r²SCAN with HSE06 band edges gives the oxygen vacancy (V_{O}) in Sc2O2S in P6_3/mmc (remark: further charges may be stable) a full width at half maximum of the emission band at 300 K for electron capture at charge +2 of 0.45 eV.
r²SCAN with HSE06 band edges gives interstitial titanium (Ti_{i}) in Si2(CN2)N2 in Aea2 a full width at half maximum of the emission band at 300 K for electron capture at charge +1 of 0.80 eV.
r²SCAN+rVV10 with HSE06 band edges predicts that oxygen incorporated on the iodine sublattice (O_{I}) in alpha-BeI2 (remark: further charges may be stable) has a full width at half maximum of the emission band at 300 K for electron capture at charge 0 of 0.60 eV.
r²SCAN+rVV10 with HSE06 band edges gives F on S's site in PtS2 in R-3m a FWHM at 300 K of the luminescence from hole capture by a centre of charge 0 of 0.29 eV.
HSE06 gives manganese incorporated on the indium sublattice (Mn_{In}) in h-YInO3 (remark: further charges may be stable) a full width at half maximum of the emission band at 300 K for electron capture at charge +1 of 0.74 eV.
DD-RSH-CAM gives molybdenum incorporated on the aluminum sublattice (Mo_{Al}) in YAG (Y3Al5O12) in Ia-3d (Wyckoff site 16a, x = 0, y = 0, z = 0) a FWHM at 300 K of the luminescence from hole capture by a centre of charge 0 of 0.76 eV.
r²SCAN with HSE06 band edges predicts that the magnesium vacancy (V_{Mg}) in MgNb2O6 in Pbcn (remark: further charges may be stable) has a full width at half maximum of the emission band at 300 K for electron capture at charge +1 of 0.79 eV.
r²SCAN with HSE06 band edges gives the gallium vacancy (V_{Ga}) in AgMg2GaS4 in I-42m (remark: further charges may be stable) a full width at half maximum of the emission band at 300 K for electron capture at charge 0 of 0.29 eV.
r²SCAN with HSE06 band edges gives N on S's site in BaAuSF in Cmme a FWHM at 300 K of the luminescence from hole capture by a centre of charge -1 of 0.36 eV.
r²SCAN with HSE06 band edges predicts that nitrogen incorporated on the selenium sublattice (N_{Se}) in CuZn2AlSe4 in I-42m (remark: further charges may be stable) has a full width at half maximum of the emission band at 300 K for electron capture at charge 0 of 0.26 eV.
r²SCAN with HSE06 band edges predicts that nitrogen incorporated on the tellurium sublattice (N_{Te}) in La2O2Te in I4/mmm has a FWHM at 300 K of the luminescence from hole capture by a centre of charge -1 of 0.50 eV.
r²SCAN with HSE06 band edges gives aluminum incorporated on the zirconium sublattice (Al_{Zr}) in SrZrF6 in Cmme (remark: further charges may be stable) a full width at half maximum of the emission band at 300 K for electron capture at charge 0 of 0.99 eV.
r²SCAN with HSE06 band edges gives nickel incorporated on the gallium sublattice (Ni_{Ga}) in rhombohedral perovskite LaGaO3 (remark: further charges may be stable) a full width at half maximum of the emission band at 300 K for electron capture at charge 0 of 0.68 eV.
r²SCAN with HSE06 band edges gives the sulfur vacancy (V_{S}) in RuPS in P2_1/c a FWHM at 300 K of the luminescence from hole capture by a centre of charge 0 of 0.21 eV.
r²SCAN with HSE06 band edges gives interstitial lithium (Li_{i}) in diamond (C) (remark: further charges may be stable) a FWHM at 300 K of the luminescence from hole capture by a centre of charge 0 of 0.73 eV.
HSE06 gives interstitial P in h-BN in P63/mmc a FWHM at 300 K of the luminescence from hole capture by a centre of charge -1 of 0.63 eV.
r²SCAN with HSE06 band edges predicts that antisite aluminum on the tantalum sublattice (Al_{Ta}) in AlTaO4 in I4_1md (remark: further charges may be stable) has a full width at half maximum of the emission band at 300 K for electron capture at charge -1 of 0.74 eV.
r²SCAN with HSE06 band edges gives manganese incorporated on the magnesium sublattice (Mn_{Mg}) in K2MgH4 in I4/mmm a full width at half maximum of the emission band at 300 K for electron capture at charge +3 of 0.69 eV.
r²SCAN with HSE06 band edges gives F on O's site in HoTaO4 in C2/c (site 8f at 0.16 0.29 0.66) a FWHM at 300 K of the luminescence from hole capture by a centre of charge 0 of 0.68 eV.
r²SCAN with HSE06 band edges predicts that K on Ba's site in Ba4Hf3O10 in I4/mmm (site 4e at 0 0 0.3) has a full width at half maximum of the emission band at 300 K for electron capture at charge 0 of 0.62 eV.
r²SCAN with HSE06 band edges gives the barium vacancy (V_{Ba}) in cubic double perovskite Ba2MgWO6 (remark: further charges may be stable) a full width at half maximum of the emission band at 300 K for electron capture at charge -1 of 0.66 eV.
r²SCAN with HSE06 band edges predicts that vanadium incorporated on the magnesium sublattice in MgCd2S3 in Imm2 has a FWHM at 300 K of the luminescence from hole capture by a centre of charge 0 of 0.41 eV.
r²SCAN+rVV10 with HSE06 band edges predicts that the oxygen vacancy (V_{O}) in anti-CdCl2-type Cs2O (remark: further charges may be stable) has a FWHM at 300 K of the luminescence from hole capture by a centre of charge +1 of 0.32 eV.
r²SCAN with HSE06 band edges predicts that nitrogen incorporated on the oxygen sublattice (N_{O}) in Mg4Sb2O9 in P-3c1 (crystallographic site 6f, (x, y, z) = (0.29, 0, 0.25)) has a FWHM at 300 K of the luminescence from hole capture by a centre of charge -1 of 0.65 eV.